| formula | case | method | remark | result |
|---|---|---|---|---|
| a free-standing (100) film of 2 cation layers cut from non-polar orthorhombic (Pbcn) Hf0.5Zr0.5O2 | indexed on a 4.9 × 5.7 × 5.2 Å cell, Hf and Zr in alternate planes, bare | r²SCAN+rVV10 | not checked against measurements; the film left that phase as it relaxed, and what it became depends on the search | excess energy per surface area (mean of both faces, relative to the crystal) 1.533 J/m²; energy relative to the bulk monoclinic (P21/c) phase 1551.4 meV per cation; magnitude of the difference between its faces' vacuum levels 0.00 eV |
| slab model of the orthorhombic Pca21 ZrO₂ (111) surface (free-standing, 5 cation layers) | polarization along c, 2 F⁻ adsorbed on the positive surface and 2 O replaced by F on the negative surface per 46 Å² cell | LDA on r²SCAN+rVV10 geometries | not checked against measurements; includes the effect of the field from its faces' net charge | excess energy per surface area (mean of both faces, relative to the crystal and free HF and H2O at 0 K) 0.440 J/m²; energy relative to the bulk monoclinic (P21/c) phase and free HF and H2O at 0 K 165.7 meV per cation; energy change from the bare film (per pair of charges put on the faces, taking up HF and giving off H2O, negative if favorable) -3.125 eV |